Calculated properties

At the TM level, an As_Se center (next to 2 Ac, 3 Rb and 1 Y) in Rb2AcYSe4 (space group P2/m, no. 10) (sublattice concentration 1/16) shows a net spin moment of the cell of 1 μB and a largest spin moment on one atom of 0.312 μB.
According to DFT-r2SCAN, a N_S center (next to 6 Sr) in Sr3CaS4 (space group P4/mmm, no. 123) (sublattice concentration 1/16) has a net spin moment of the cell of 1 μB and a largest spin moment on one atom of 0.871 μB.
According to DFT-r2SCAN, a Lu_V center in zircon-type yttrium orthovanadate (sublattice concentration 1/6) has a net spin moment of the cell of 2 μB and a largest spin moment on one atom of 0.436 μB.
At the r2SCAN+D3(BJ) level, a Cd_Si center in orthorhombic silicon diselenide (sublattice concentration 1/12) shows a net spin moment of the cell of 2 μB and a largest spin moment on one atom of 0.190 μB.
According to DFT-r2SCAN, a Br_S center in Cs2TaSI5 (space group I4mm, no. 107) (sublattice concentration 1/4) has a net spin moment of the cell of 1 μB and a largest spin moment on one atom of 0.708 μB.
According to v2-sregTM, a Pb_Tl center in Tl2PdHgCl6 (space group C2/m, no. 12) (sublattice concentration 1/6) has a net spin moment of the cell of 0.999 μB and a largest spin moment on one atom of 0.300 μB.
At the DFT-PBEsol level, a Cl_O center in Ba2MgB2O6 (space group R-3m, no. 166) (sublattice concentration 1/24) shows a net spin moment of the cell of 1 μB and a largest spin moment on one atom of 0.263 μB.
At the DFT-PBEsol level, a Br_O center (site 1 of 4) in Ruddlesden–Popper Sr4Ti3O10 (10% Br doping) shows a net spin moment of the cell of 1 μB and a largest spin moment on one atom of 0.573 μB.
At the DFT-r2SCAN level, Ge substituting for Bi (site 2 of 2) in BaBiO3 (space group R3) (1 in 8) shows a net spin moment of the cell of 1 μB and a largest spin moment on one atom of 0.139 μB.
At the DFT-HSE06 level, a Pb_Tl center in Tl2ReCl6 (space group Fm-3m, no. 225) (sublattice concentration 1/8) (remark: not the ground state) shows a net spin moment of the cell of 11 μB and a largest spin moment on one atom of 2.395 μB.
At the DFT (LDA) level, a Hf_Li center in trigonal lithium niobate (sublattice concentration 1/8) (remark: doubtful) shows a net spin moment of the cell of 0.010 μB and a largest spin moment on one atom of 0.001 μB.
According to DFT-PBEsol, a neutral H_i center in Ga3AlAs2Sb2 (space group P1, no. 1) (cell size N_atoms = 32) (remark: doubtful) has a net spin moment of the cell of 0.213 μB and a largest spin moment on one atom of 0.011 μB.
At the DFT-r2SCAN level, a neutral V_F center in Na3PoF (space group Pm-3m, no. 221) (cell size N_atoms = 40) (remark: doubtful: the moment doesn't fit the electron count, so bands are partly filled on this k-mesh) shows a net spin moment of the cell of 0.750 μB and a largest spin moment on one atom of 0.011 μB.
According to r2SCAN+rVV10, a Ta_Zr center in ZrGeSSe3 (space group Cmc21, no. 36) (sublattice concentration 1/6) has a net spin moment of the cell of 1 μB and a largest spin moment on one atom of 0.481 μB.
According to DFT-r2SCAN, a Co_Zn center in ilmenite-type zinc metagermanate (space group R-3, no. 148) (sublattice concentration 1/8) has a net spin moment of the cell of 3 μB and a largest spin moment on one atom of 2.615 μB.
At the DFT-r2SCAN level, a Zr_I center in potassium difluoroiodate (space group Pca21, no. 29) (sublattice concentration 1/4) shows a net spin moment of the cell of 1 μB and a largest spin moment on one atom of 0.293 μB.